With GFN1-xTB (tight binding), we obtain for SnGe (space group R-3m, No. 166) (+2.25% [11-20] uniaxial strain, lateral dimensions fixed) an energy relative to the unstrained cell of 4.271 meV/atom and a uniaxial stress, positive in tension of 2.111 GPa.